At the DD-RSH-CAM with spin-orbit coupling level, γ-NaAsSe2 shows a theoretical DD-RSH-CAM E_g(min. direct) − E_g(fundamental) of 0.00 eV.
At the DFT (PBEsol) level, HfTi5GaBiH2 (P4/mmm) shows a formation energy from the elements of -0.36 eV per atom.
According to Boltzmann equation in r2SCAN, Bi3LaNa6 (R-3m, rhombohedral) (temperature: 300) has a directionally averaged lattice thermal conductivity κ_L at 300 K from the r2SCAN phonon BTE of 0.64 W/(m·K), a r2SCAN BTE phonon thermal conductivity κ_ph in the direction of poorest heat conduction at 300 K of 0.55 W/(m·K), a highest-to-lowest directional ratio of lattice thermal conductivity κ_l at 300 K obtained by solving the BTE with r2SCAN force constants of 1.25, an average relative linewidth ⟨Γ/ω⟩ at 300 K from the r2SCAN phonon Boltzmann equation of 6.90 % and a relative coherence contribution to the lattice thermal conductivity at 300 K (BTE, r2SCAN) of 32.00 %.
At the r2SCAN+rVV10 level, HgAsP (C2221) shows an average volume per atom of 23.7 Å³/atom.
At the r2SCAN+rVV10 level, TlI3 (P-3c1) shows an average volume per atom of 38.4 Å³/atom.
At the HSE06 hybrid DFT level, Cu2O (dicopper oxide) (Fd-3m, cubic) shows a theoretical band-gap energy of 2.65 eV. When Cu2O (phase not stated) is measured, the band gap is 2.0 eV (298 K, bulk, approximate value).
According to r2SCAN meta-GGA, Pt2MgBaO6 (P-31m, trigonal) has a crystal density of 7.17 g/cc, a decomposition energy (negative if stable) of 16 meV atom⁻¹ and a cohesive energy of the solid of 4.87 eV per atom.
At the r2SCAN meta-GGA level, the ordered Cd0.5Zn0.5SiAs2(1 1 0) surface (I-4, tetragonal) shows a surface energy γ of 0.68 J/m^2.